LDA gives a two-dimensional crystal of 1T-vanadium(II) bromide (1L nanosheet) (remark: not the ground state) a largest single-site spin moment (m_max) of 2.530 μB.
r2SCAN gives a neutral missing Sr atom (v_Sr) in InIrSr2O6 in C2/m (supercell of 30 atoms) a largest single-site spin moment (m_max) of 1.228 μB.
rev-vdW-DF2 predicts that TiZrI5Br in Cm (remark: doubtful: the k-mesh, or the interpolation on it, may be too coarse) has a largest single-site spin moment (m_max) of 0.652 μB.
r²SCAN+rVV10 predicts that the (100) surface plane of BiMnS2Br in C2/m (d_slab = 6.2 Å) (remark: not the ground state) has a largest single-site spin moment (m_max) of 4.501 μB.